{"compound": "In2CrF6", "space_group": "P-1", "system": "at 300 K", "method": "r2SCAN+U", "frequency at which the normalised accumulated lattice thermal conductivity reaches 50% [cm^-1]": 47, "frequency at which the normalised accumulated lattice thermal conductivity reaches 90% [cm^-1]": 232}
{"compound": "V2ZnBaO7", "space_group": "#14", "system": "temp. 300 K", "method": "r²SCAN", "frequency at which the normalised accumulated lattice thermal conductivity reaches 50% [cm^-1]": 54, "frequency at which the normalised accumulated lattice thermal conductivity reaches 90% [cm^-1]": 419}